| compound | space group | functional | result |
|---|---|---|---|
| triclinic NiRhF7 | P-1 | r2SCAN+U | calculated lowest direct bandgap 0.36 eV |
| Ba2LaSbO6 | Fm-3m | r²SCAN | formation enthalpy -2.85 eV/atom |
| monoclinic FePdCl6 | C2 | r2SCAN+U+rVV10 | net spin moment 0.00 μB per atom |
| monoclinic K2BiScTe4 | P2/c | HSE06 | calculated energy gap 2.35 eV |
| tetragonal Ca4InBr2Cl | I4/mmm | r2SCAN+rVV10 | formation enthalpy -1.43 eV/atom |
| orthorhombic HfTaSi | Fmmm | r²SCAN | net spin moment 0.00 μB per atom |
| YCu5O8Cl | Immm | r²SCAN | calculated energy gap 0.00 eV |
| tetragonal Rb2CuFeCl6 | I4/mmm | r2SCAN+U+rVV10 | D_calc 3.49 g/cc; decomposition energy (negative if stable) 11 meV per atom |